Computed values

When KCu$_{2}$ZnH$_{5}$ (space group I4/mcm) is calculated with DFT (r2SCAN), the density is 3.84 g cm⁻³, the energy above the convex hull of competing phases is 268 meV per atom and the E$_{coh}$ per atom is 2.30 eV atom⁻¹.
We ran DFT (r2SCAN) on LaPdSb (space group P6$_{3}$/mmc) and found that its density is 7.93 g cm⁻³, its energy above the convex hull of competing phases is -95 meV per atom and its N(E$_{F}$) is 0.18 per eV per atom.
When Rb$_{2}$VCl$_{6}$ (space group I4/mmm) is calculated with DFT (PBE), the density is 2.72 g cm⁻³, the energy above the convex hull of competing phases is -48 meV per atom, the E$_{coh}$ per atom is 3.33 eV atom⁻¹ and the N(E$_{F}$) is 0.57 per eV per atom.
When TcF4 (space group Cmce) is calculated with DFT (r2SCAN), the density is 4.44 g cm⁻³, the energy above the convex hull of competing phases is 57 meV per atom and the E$_{coh}$ per atom is 4.27 eV atom⁻¹.
When double perovskite Gd$_{2}$ZnTiO$_{6}$ is calculated with DFT (r2SCAN), the density is 7.47 g cm⁻³, the energy above the convex hull of competing phases is 18 meV per atom and the E$_{coh}$ per atom is 6.37 eV atom⁻¹.
When Pt$_{2}$ZrIn (space group Fm$\bar{3}$m) is calculated with DFT (PBE), the density is 13.42 g cm⁻³, the E$_{coh}$ per atom is 5.70 eV atom⁻¹ and the N(E$_{F}$) is 0.57 per eV per atom.
When NaBeN (space group Cmce) is calculated with r2SCAN+rVV10, the density is 2.39 g cm⁻³, the energy above the convex hull of competing phases is -42 meV per atom and the E$_{coh}$ per atom is 4.05 eV atom⁻¹.
When Gd$_{8}$O$_{5}$N$_{4}$H$_{2}$ (space group R3m) is calculated with DFT (r2SCAN), the density is 8.50 g cm⁻³, the energy above the convex hull of competing phases is 45 meV per atom and the E$_{coh}$ per atom is 6.14 eV atom⁻¹.
When MgF2·5H2O (space group Pbcn) is calculated with r2SCAN+D3, the density is 1.72 g cm⁻³.
When rock-salt rubidium iodide (space group Fm$\bar{3}$m) is calculated with r2SCAN+rVV10, the density is 3.62 g cm⁻³, the energy above the convex hull of competing phases is -283 meV per atom and the E$_{coh}$ per atom is 2.85 eV atom⁻¹. Measurements on RbI (Fm-3m) find a density of 3.55 g/cm³ (cubic, 298 K) and a cohesive energy of 515 kJ/mol, or 2.67 eV per atom (heats of formation).
We ran r2SCAN+D4 on SiAsH$_{6}$I (space group Cm) and found that its density is 2.30 g cm⁻³.
When Pt$_{5}$Cu$_{4}$Sb (space group P$\bar{1}$) is calculated with DFT (r2SCAN), the density is 15.43 g cm⁻³, the energy above the convex hull of competing phases is 85 meV per atom, the E$_{coh}$ per atom is 4.79 eV atom⁻¹ and the N(E$_{F}$) is 0.54 per eV per atom.